Calculated properties

formula; space group; theory; formation energy [eV/atom]
Ca2Mg4AsBi3; P3m1; PBEsol; -0.64